{"compound": "4H-SiC", "space_group": "P63mc", "system": "Ga on Si's site next to a vacancy of Si, on the hexagonal site of Si and the hexagonal site of Si, net spin 2 μB at charge -1 and 3 μB at charge -2", "method": "HSE", "remark": "the same atoms are lower as another defect; the spin is unsure; may be a broken-symmetry spin state; the pair isn't bound at some charges", "ε(−1/−2) − E_v [eV]": 1.74, "E_c − ε(−1/−2) [eV]": 1.40}
{"compound": "α-quartz SiO2", "system": "F_O–V_O center, net magnetization 1 μB (q = +2), 0 μB (q = +1), metastable geometry for q = +2", "method": "r²SCAN", "remark": "one charge is never the lowest (negative U); the pair isn't bound at some charges; one charge would lose its carrier to a band; this method missed its lab check", "ε(+2/+1) − E_v [eV]": -0.71, "E_c − ε(+2/+1) [eV]": 7.32}